| compound | method | remark | activation energy for migration of the Co–vacancy pair on Ru sites [eV] |
|---|---|---|---|
| Co diffusion in bulk Ru | DFT-PBEsol | the same calculation in r2SCAN missed its lab check | 2.17 |